DFT results

GGA-PBEsol run on MgP2 [I4122] finished: elastic tensor component C33 = 101.8 GPa, elastic tensor component C44 = 28.76 GPa, ω_max(Γ) of the simulation cell = 425.2 cm⁻¹, Poisson's ratio (Voigt–Reuss–Hill average) = 0.312
PET-OMat-S (machine-learned potential) run on MoCo2Ga [I4/mmm] finished: G_VRH = 67.82 GPa, Young's modulus E in the Hill approximation = 183.4 GPa, elastic tensor component C11 = 260.0 GPa, elastic tensor component C12 = 184.5 GPa, elastic tensor component C13 = 169.7 GPa, elastic tensor component C33 = 289.7 GPa
CHGNet 0.3.0 (machine-learned potential) run on ordered HgSe0.5S0.5 [P-4m2], 2/2 superlattice finished: G_VRH = 4.61 GPa, Young's modulus E in the Hill approximation = 13.39 GPa, Poisson's ratio (Voigt–Reuss–Hill average) = 0.453, vL (polycrystal) = 2.688 km/s, polycrystalline shear wave velocity = 0.790 km/s, elastic-constant Debye temperature TD = 87.46 K
PET-MAD-S 1.6 (machine-learned potential) run on Mo3Rh [Pm-3n] finished: bulk modulus K = 206 GPa
GGA-PBEsol run on CoNiCu2 [Imm2] finished: N(E) within ~0.4 eV of EF = 1.027 states/eV per atom, spin polarisation of the electronic states near the Fermi level = -59.41 %, maximum site-projected spin moment = 1.540 μB
WC run on AgBi [Pmma] finished: N(E) within ~0.4 eV of EF = 0.420 states/eV per atom
r²SCAN run on zinc-blende GaN [F-43m] finished: calculated E_gap = 2.12 eV; vs lab value: band gap = 3.3 eV (cubic)
r²SCAN run on HfZr6In [P-6m2] finished: formation enthalpy = -0.12 eV atom⁻¹
GGA-PBEsol run on HfTiCu3 [P21/m], 2 + 2 superlattice finished: average distance between Ti and its 10 nearest neighbours = 2.711 Å, average distance between Hf and its 10 nearest neighbours = 2.772 Å
r²SCAN run on chalcopyrite ZnSiAs2 [I-42d] (remark: doubtful) finished: electron effective mass m* = 0.35 mₑ
rev-vdW-DF2 run on SnO [Pmn21] finished: harmonic mean of the directional hole effective masses = 0.884 mₑ
vdW-DF-cx run on SrAgIn2Sn [I4mm] finished: calculated E_gap = 0.00 eV
HSE run on TiGeO4 [P-421m], 2 + 2 superlattice finished: ρ = 5.205 g cm⁻³, mean nearest-neighbour distance = 1.895 Å, lattice parameter a = 4.484 Å, cell length c = 5.855 Å, average distance between Ge and its 6 nearest neighbours = 1.896 Å, average distance between Ti and its 6 nearest neighbours = 1.949 Å
LAK run on K2TaNbO6 [R3m], 1/1 superlattice finished: calculated E_gap = 2.96 eV; vs lab value: KTa0.5Nb0.5O3 (alloy): band gap = 3.6 eV
GGA-PBEsol run on VNiGe [P-6m2] finished: cell volume per atom = 12.6 A^3/atom
r²SCAN run on Ir2SnGe [P-3m1], 2 + 2 superlattice finished: N(E) within ~0.4 eV of EF = 0.376 states/eV per atom